First-principles data

TaNb2VN4(11-20) slab (P-6m2), 4.3 Å film
functional: DFT-HSE06
average DOS within approximately ±0.2 eV of the Fermi level: 0.451 states/eV per atom

Au5Cu (P4/mmm), (110) surface, 8.1 Å film
functional: r2SCAN+SOC
average DOS within approximately ±0.2 eV of the Fermi level: 0.318 states/eV per atom

Ti4FePd3 (P4/mmm), (110) surface, 6.0 Å film
functional: HSE12s
average DOS within approximately ±0.2 eV of the Fermi level: 0.436 states/eV per atom

Ta4WMn5(101) slab (P4/mmm), 11.8 Å film
functional: DFT-PBEsol
average DOS within approximately ±0.2 eV of the Fermi level: 0.730 states/eV per atom

W5RuIr4 (P4/mmm)
functional: DFT-r2SCAN
average DOS within approximately ±0.2 eV of the Fermi level: 0.534 states/eV per atom

Ti2Ga3 (P4/m), (100) surface, 9.3 Å film
functional: DFT-PBEsol
average DOS within approximately ±0.2 eV of the Fermi level: 0.661 states/eV per atom

NiVO4(001) slab (C2/m), 12.0 Å film
functional: DFT-r2SCAN
average DOS within approximately ±0.2 eV of the Fermi level: 0.177 states/eV per atom
spin polarisation of the electronic states near the Fermi level: 86.95 %
largest local spin magnetic moment μ_spin: 0.972 Bohr magnetons

Sc2ZrPd3 (P4/mmm)
functional: DFT-PBEsol
average DOS within approximately ±0.2 eV of the Fermi level: 0.842 states/eV per atom
second-order elastic constant C11: 123.9 GPa
second-order elastic constant C12: 136.0 GPa
second-order elastic constant C13: 128.3 GPa
second-order elastic constant C33: 167.4 GPa
second-order elastic constant C44: 46.50 GPa

Fe4ZnGa(100) slab (C2/m), 7.0 Å film
functional: DFT-r2SCAN
remark: doubtful: the cells may differ in a second way, such as a distortion that only some of them made, so their differences needn't come from the stated change
average DOS within approximately ±0.2 eV of the Fermi level: 0.569 states/eV per atom
spin polarisation of the electronic states near the Fermi level: -34.41 %
largest local spin magnetic moment μ_spin: 2.794 Bohr magnetons

Ta2Fe3Ga(10-10) slab (P6_3/mmc), 12.5 Å film
functional: DFT-PBEsol
average DOS within approximately ±0.2 eV of the Fermi level: 1.030 states/eV per atom
spin polarisation of the electronic states near the Fermi level: -1.98 %
largest local spin magnetic moment μ_spin: 2.281 Bohr magnetons

NbWMo2(100) slab (Immm), 9.5 Å film
functional: r2SCAN+rVV10
average DOS within approximately ±0.2 eV of the Fermi level: 0.886 states/eV per atom

LaRuIrGa2(100) slab (I-4m2), 6.5 Å film
functional: vdW-DF-cx
average DOS within approximately ±0.2 eV of the Fermi level: 0.701 states/eV per atom

MoRu2Si (P4/mmm)
functional: OFR2
average DOS within approximately ±0.2 eV of the Fermi level: 0.578 states/eV per atom
mean Fermi velocity ⟨v_F⟩: 5.276 10⁵ m/s

Ir6NiGa5, (001)-oriented slab, about 13 Å thick ({110} on the underlying cubic axes)
functional: DFT-r2SCAN
average DOS within approximately ±0.2 eV of the Fermi level: 0.400 states/eV per atom
spin polarisation of the electronic states near the Fermi level: -15.73 %
largest local spin magnetic moment μ_spin: 1.031 Bohr magnetons

MgZr3Ti2(110) slab (P4/mmm), 6.4 Å film
functional: DFT-r2SCAN
average DOS within approximately ±0.2 eV of the Fermi level: 1.541 states/eV per atom

CoSn, (10-10)-oriented slab, about 10 Å thick, with Si for the outermost Sn
functional: PBEsol+SOC
average DOS within approximately ±0.2 eV of the Fermi level: 0.929 states/eV per atom
largest local spin magnetic moment μ_spin: 0.415 Bohr magnetons
maximum absolute local orbital moment: 0.043 Bohr magnetons

NiSeS (R-3m), freestanding sheet, 1 layer
functional: DFT (LDA)
average DOS within approximately ±0.2 eV of the Fermi level: 0.428 states/eV per atom

Ca3Pd2Au(010) slab (Cmmm), 14.8 Å film
functional: DFT-PBEsol
remark: doubtful
average DOS within approximately ±0.2 eV of the Fermi level: 0.370 states/eV per atom

Sc3Sb2S (P-3m1)
functional: DFT-PBEsol
average DOS within approximately ±0.2 eV of the Fermi level: 0.349 states/eV per atom
VRH shear modulus G: 45.83 GPa
Young's modulus E in the Hill approximation: 115.7 GPa
second-order elastic constant C11: 131.3 GPa
second-order elastic constant C12: 43.29 GPa
second-order elastic constant C13: 63.78 GPa

CaRuIrSi2 (I-4m2)
functional: DFT-r2SCAN
average DOS within approximately ±0.2 eV of the Fermi level: 0.462 states/eV per atom

LaBr2 (lanthanum dibromide) (R3m), freestanding sheet, 1 layer
functional: BEEF-vdW
average DOS within approximately ±0.2 eV of the Fermi level: 1.617 states/eV per atom

AuZn(001) slab (P2_13), 10.0 Å film
functional: DFT (LDA)
average DOS within approximately ±0.2 eV of the Fermi level: 0.296 states/eV per atom

Ti2PtNiAl2 (P-6m2)
functional: DFT-r2SCAN
average DOS within approximately ±0.2 eV of the Fermi level: 0.733 states/eV per atom

HgBi2(10-10) slab (P-3m1), 15.6 Å film
functional: HISS+SOC
average DOS within approximately ±0.2 eV of the Fermi level: 0.347 states/eV per atom